With r2SCAN, we obtain for an In atom (neighbours O at 2.02, 2.08, 2.12 and 2.15 Å; nearest metal Zn at 3.28 Å; 6.05 Å from the defect) at an O vacancy (charge +1; the missing O was bonded to 1 In, 1 Ga and 1 Zn; nearest metals In at 1.8 Å, Zn at 2.1 Å, Ga at 2.8 Å, In at 3.0 Å and Ga at 3.3 Å) in low-density a-InGaZnO$_4$ model with ρ = 5.24 g·cm⁻³ (remark: not checked against measurements; a learned potential made the glass; this method's Ga and In couplings were 30 to 70% too small in two measured radicals; the isotropic part lacks core polarization; this form is never the stable one in HSE06) an a$_{iso}$(¹¹⁵In) of 43.0 MHz, a weakest principal hyperfine coupling to the indium-115 nucleus of 42.7 MHz, a ¹¹⁵In A-tensor principal value (middle by absolute value) of 42.8 MHz and a strongest principal hyperfine coupling to the indium-115 nucleus of 43.4 MHz.